Simulation summary

CaIrNiP2(100) (space group I-4m2), 5.9 Å thick; optB88-vdW; E_vac − EF 3.89 eV
GeSb2SeTe3 (space group Pm), 2D sheet, 1L; rev-vdW-DF2 (remark: doubtful); conduction band minimum below the vacuum level 5.21 eV